{"compound": "RuCrMo2N4", "space_group": "P3m1", "system": "P3m1 ordering, 9% unlike pairs", "method": "HSE12s", "remark": "doubtful: it includes the strain energy of another functional's geometry", "configurational energy relative to the ordered P-3m1 structure containing 18% unlike pairs [meV/atom]": 229.9}